First-principles data

cadmium–hafnium neutral-atom pair in isolation, lowest electronic state found, positive when Hf carries the partial positive charge by scalar-relativistic r2SCAN => electric dipole moment μ(r = 0.9 Å) 4.11 D, electric dipole moment μ(r = 1 Å) 4.20 D, electric dipole moment μ(r = 1.1 Å) 4.36 D, electric dipole moment μ(r = 1.2 Å) 4.53 D, electric dipole moment μ(r = 1.3 Å) 3.21 D, electric dipole moment μ(r = 1.4 Å) 3.37 D
gaseous CHF3 by PBE0-D3(BJ) => molecular dipole moment 1.58 D, HOMO energy level -11.39 eV, calculated HOMO–LUMO energy gap 11.34 eV, zero-point vibrational energy (ZPVE) 66.6 kJ/mol, S° at 298 K 260 J/(mol K)
gaseous NbCl5(NHMe2) by PBE0-D3(BJ) => μ 4.52 D, HOMO energy level -8.46 eV, calculated HOMO-LUMO energy gap 4.64 eV, zero-point vibrational energy (ZPVE) 271.7 kJ/mol, standard molar entropy S°_m(298 K) 493 J/(mol K), harmonic frequency of the mode with the highest IR intensity 383 cm⁻¹
carbon–iodine neutral-atom pair in isolation, lowest electronic state found, positive when I carries the partial positive charge by scalar-relativistic r2SCAN (remark: the basis may hold a barely bound electron too tightly) => electric dipole moment μ(r = 0.15 Å) -2.52 D
gaseous RuH(OSiH3)(C2H5)Cp(CO) by ωB97X-D3(BJ) (remark: a species has a lower, rearranged form) => μ 5.38 D
gaseous In2(dmap)2(Me)4, from the crystal with space group P21/c, 4 formula units per primitive cell, an ordered model of a disordered crystal by rev-vdW-DF2 => μ 0.00 D, average In–O bond length 2.229 angstrom, average In–C bond length 2.176 angstrom, average In–N bond length 2.639 angstrom
nitrogen–technetium neutral-atom pair in isolation, lowest electronic state found, positive when Tc carries the partial positive charge by scalar-relativistic r2SCAN => electric dipole moment μ(r = 0.45 Å) 0.03 D, electric dipole moment μ(r = 0.5 Å) -0.89 D, electric dipole moment μ(r = 0.6 Å) -1.01 D, electric dipole moment μ(r = 0.7 Å) 0.52 D, electric dipole moment μ(r = 0.8 Å) 0.47 D, electric dipole moment μ(r = 0.9 Å) 0.89 D
gaseous FeH2(CO)4 by ωB97X-D3(BJ) => μ 0.67 D
gaseous SnS2, name: tin disulfide by ωB97M-V without VV10//ωB97X-D3(BJ) => dipole moment μ 0.01 D
gaseous Ag(C9H27Si4)(C11H20N2) (C9H27Si4 has SMILES C[Si](C)(C)[Si-]([Si](C)(C)C)[Si](C)(C)C, C11H20N2 has SMILES CC(C)(C)n1[c-][n+](C(C)(C)C)cc1), from the crystal with space group P21/c, 4 formula units per primitive cell by rev-vdW-DF2 => μ 9.75 D, average Ag–C bond length 2.149 angstrom, average Ag–Si bond length 2.397 angstrom
silicon–platinum neutral-atom pair in isolation, lowest electronic state found, positive when Pt carries the partial positive charge by scalar-relativistic r2SCAN => electric dipole moment μ(r = 0.25 Å) -3.29 D, electric dipole moment μ(r = 0.3 Å) -4.60 D, electric dipole moment μ(r = 0.35 Å) -3.30 D, electric dipole moment μ(r = 0.4 Å) -2.41 D, electric dipole moment μ(r = 0.45 Å) -1.63 D, electric dipole moment μ(r = 0.5 Å) -1.00 D
gaseous Si(nPr)Cl2, name: dichloro(propyl)silicon by ωB97M-V without VV10//ωB97X-D3(BJ) => dipole moment μ 2.15 D